TiN(001)/m-HfO2(010)/TiN(001) stack, Hf atom (bonded to 5 O at 2.00 to 2.13 Å and 2 N at 2.19 to 2.62 Å; bonded to the added N; 2.7 Å into the monoclinic HfO2(010) from the electrode's outer plane) at interstitial N (2.1 Å into the monoclinic HfO2(010) from the electrode's outer plane) in a stack by r2SCAN ΔSCF (remark: atoms' shifts narrowly missed their lab check; one small model of the interface; the stack has a lower, rebuilt form; includes a wider rearrangement of the stack; atoms move off their sites; without the defect, a final state screened by an electron from the metal, up to 1 eV under the poorly screened one; a final state screened by an electron from the metal, up to 1 eV under the poorly screened one; the frozen core made Hf's shifts 21% too large in test molecules) → ΔBE (Hf 4f, same atom, with defect minus without) 0.14 eV
interface model of monoclinic HfO2(001) on a-SiO2, Hf atom (bonded to 6 O at 2.00 to 2.67 Å and 1 H at 2.15 Å; bonded to the added H; 1.2 Å into the monoclinic HfO2 from the interface) at an O vacancy with added 2 H (charge +2; 0.1 Å into the monoclinic HfO2 from the interface) in a stack by PBEsol ΔSCF on HSE06 geometries (remark: atoms' shifts narrowly missed their lab check; one small model of the interface; the frozen core made Hf's shifts 21% too large in test molecules) → ΔBE (Hf 4f, same atom, with defect minus without) 0.66 eV, initial-state part of the defect-induced Hf 4f BE shift (same atom, with vs. without the defect) 0.72 eV, contribution of final-state screening to the hafnium 4f XPS shift compared with the same atom without the defect -0.06 eV
ordered Hf0.5Zr0.5O2 (Pc), (Si_Hf–V_O) defect complex, polar orthorhombic phase, Hf and Zr in alternate (001) planes, charge -2, on the O site with 2 Hf at 2.04 to 2.13 Å and 1 Zr at 2.17 Å, atom: Hf with 6 O at 2.05 to 2.42 Å and 1 Si at 2.89 Å, 2.1 Å from the defect by PBEsol ΔSCF on r2SCAN geometries (remark: such values missed their lab check, which had only other elements; the frozen core may make Hf's shifts 10 to 20% too large) → Hf 4f core-level shift relative to the perfect crystal -0.85 eV
amorphous HfO2 film on amorphous Al2O3, Hf atom (bonded to 7 O at 2.05 to 2.37 Å; 2.9 Å from the defect's centre; 3.1 Å into the amorphous HfO2 from the interface) at an O vacancy (charge +1; spin moment 1 μB; 1.7 Å into the amorphous HfO2 from the interface) in a stack by r2SCAN ΔSCF on HSE06 geometries (remark: atoms' shifts narrowly missed their lab check; one small model of the interface; the mean of any spin-split line; includes a wider rearrangement of the stack; the carrier is trapped on other atoms nearby; includes a move of the unpaired electrons, which photoemission may not show; the frozen core made Hf's shifts 21% too large in test molecules) → ΔBE (Hf 4f, same atom, with defect minus without) -0.17 eV
monoclinic HfO2, (H_i–N_i) defect complex, charge +2, atom: Hf with 7 O at 2.02 to 2.25 Å, 1 H at 2.38 Å and 1 N at 2.45 Å, 2.4 Å from the defect by PBEsol ΔSCF on r2SCAN geometries (remark: such values missed their lab check, which had only other elements; the frozen core may make Hf's shifts 10 to 20% too large) → Hf 4f core-level shift relative to the perfect crystal 0.68 eV
amorphous La2O3 film on amorphous HfO2, Hf atom (bonded to 7 O at 2.03 to 2.25 Å; 2.1 Å into the amorphous HfO2 from the interface) in a stack by HSE06 ΔSCF (remark: atoms' shifts narrowly missed their lab check; one small model of the interface; the frozen core made Hf's shifts 21% too large in test molecules) → hafnium 4f binding energy minus its average over the interior of the amorphous HfO2 layer 0.20 eV
amorphous HfO2 film on amorphous InGaZnO4, Hf atom (bonded to 7 O at 2.08 to 2.33 Å; 5.7 Å into the amorphous HfO2 from the interface) in a stack by PBEsol ΔSCF on HSE06 geometries (remark: atoms' shifts narrowly missed their lab check; one small model of the interface; the frozen core made Hf's shifts 21% too large in test molecules) → hafnium 4f binding energy minus its average over the interior of the amorphous HfO2 layer 0.18 eV, initial-state (IS) term of the Hf 4f core-level shift (CLS) with the mean line inside the amorphous HfO2 taken as zero 0.20 eV, Hf 4f final-state shift vs. the mean BE inside the a-HfO2 layer -0.02 eV
o-Hf0.5Zr0.5O2(100)/a-SiO2 heterostructure, Hf atom (bonded to 7 O at 1.94 to 2.31 Å; 3.8 Å from the defect's centre; 1.4 Å into the orthorhombic Hf0.5Zr0.5O2 from the interface) at interstitial H (charge +1; 1.4 Å into the amorphous SiO2 from the interface) in a stack by HSE06 ΔSCF (remark: atoms' shifts narrowly missed their lab check; one small model of the interface; the alloy is an ordered stand-in; the frozen core made Hf's shifts 21% too large in test molecules) → ΔBE (Hf 4f, same atom, with defect minus without) 0.20 eV
a-HfO2 on monolayer MoS2, Hf atom (bonded to 6 O at 1.93 to 2.26 Å; 6.6 Å into the amorphous HfO2 from the interface) in a stack by r2SCAN ΔSCF on HSE06+D3(BJ) geometries (remark: atoms' shifts narrowly missed their lab check; one small model of the interface; the frozen core made Hf's shifts 21% too large in test molecules) → hafnium 4f binding energy minus its average over the interior of the amorphous HfO2 layer 0.07 eV
HfO2 on Si(001), Hf atom (bonded to 6 O at 1.95 to 2.54 Å; 5.3 Å into the amorphous HfO2 from the interface) in a stack by r2SCAN ΔSCF on HSE06 geometries (remark: atoms' shifts narrowly missed their lab check; one small model of the interface; a final state kept from drawing electrons into an empty level; the frozen core made Hf's shifts 21% too large in test molecules) → hafnium 4f binding energy minus its average over the interior of the amorphous HfO2 layer 0.28 eV
orthorhombic Hf0.5Zr0.5O2 sandwiched between W(001) electrodes with 6.0 additional O atoms/nm², Hf atom (bonded to 7 O at 2.04 to 2.40 Å; 3.0 Å into the orthorhombic Hf0.5Zr0.5O2 from the electrode's outer plane that the polarization points away from) in a stack by r2SCAN ΔSCF (remark: atoms' shifts narrowly missed their lab check; one small model of the interface; the stack has a lower, rebuilt form; the shift's zero is unsure by a few tenths of an eV; the frozen core made Hf's shifts 21% too large in test molecules) → Hf 4f CLS (ref. mean BE in o-Hf0.5Zr0.5O2, 3–5.5 Å away from the metal) -0.21 eV
a-HfO2 on monolayer WSe2, Hf atom (bonded to 8 O at 1.92 to 2.75 Å; 2.6 Å into the amorphous HfO2 from the interface) in a stack by r2SCAN ΔSCF on HSE06+D3(BJ) geometries (remark: atoms' shifts narrowly missed their lab check; one small model of the interface; the frozen core made Hf's shifts 21% too large in test molecules) → hafnium 4f binding energy minus its average over the interior of the amorphous HfO2 layer -0.19 eV